Simulation summary

* HfZrIn (P4/nmm, tetragonal), under biaxial strain of -1.2% in the (110) plane: PET-OMat-S (machine-learned potential) (remark: without LO-TO splitting) highest-frequency Γ mode without LO–TO splitting 186 1/cm
* La2LiCuSi2 (P-6m2, hexagonal): GGA-PBEsol Poisson's ratio from the Hill-averaged bulk and shear moduli 0.238, polycrystalline longitudinal sound velocity 5.075 km s⁻¹, polycrystalline shear wave velocity 2.974 km s⁻¹, θD^el 353.6 K